DFT results

| Crystal | Case | Method | Remark | Log10 of the rate constant of the reaction from the adsorbed state in s⁻¹ (250 °C) |
|---|---|---|---|---|
| a-SiO₂ with an OH site density of 4.1 sites/nm² | reaction O-[C4H12NSi]* + Hf(NMe2)4 → O-Hf(NMe2)3* + [C4H12NSi]NMe2 (Hf(NMe2)4 = tetrakis(dimethylamido)hafnium) at a full inhibitor layer of bis(dimethylamino)dimethylsilane (bound by SiMe2(NMe2)2 + H* → SiC4H12N* + C2H7N; 2.1 per nm²), lateral cell area 1.45 nm², under 10 Pa of gas | transition-state theory on ωB97M-V//r2SCAN+rVV10 | not checked against measurements; one patch of a glass that a learned potential made; the slab has a lower form; with estimated vibrations | -5.5 |
| wurtzite CoO(0001) with 5.7 bridging OH per nm² (a model of native cobalt oxide) | reaction O-H* + Ru(EtCp)2 → O-Ru(EtCp)* + EtCpH (Ru(EtCp)2 = bis(ethylcyclopentadienyl)ruthenium) at a full inhibitor layer of aniline (bound by aniline + OH* → C6H6N* + H2O; 3.6 per nm²), lateral cell area 1.40 nm², under 10 Pa of gas | transition-state theory on rev-vdW-DF2//r2SCAN+rVV10 | not checked against measurements; a higher saddle may lie on the way; an unconfirmed saddle; other bonds change too; this method nearly closes the oxide's gap; with estimated vibrations | -14.8 |
| a-HfO₂ with an OH site density of 6.7 sites/nm² | reaction HfCl4 → HfCl3* + Cl* at a full inhibitor layer of iodoethane (bound by EtI → C2H5* + I*; 1.7 per nm²), lateral cell area 1.19 nm², under 10 Pa of gas | transition-state theory on HSE06-D3(BJ)//r2SCAN+rVV10 | not checked against measurements; one patch of a glass that a learned potential made; with estimated vibrations | 2.0 |
| pristine Mo(110) | reaction Mo(MeCp)(CO)2(NO) → Mo(MeCp)(CO)2* + NO* (Mo(MeCp)(CO)2(NO) = dicarbonyl(methylcyclopentadienyl)(nitrosyl)molybdenum), lateral cell area 1.12 nm², under 10 Pa of gas | transition-state theory on optB88-vdW//r2SCAN+rVV10 | r2SCAN+rVV10 missed its lab check on sticking probabilities; the adsorbed molecule has a nearly broken bond; with estimated vibrations | -2.2 |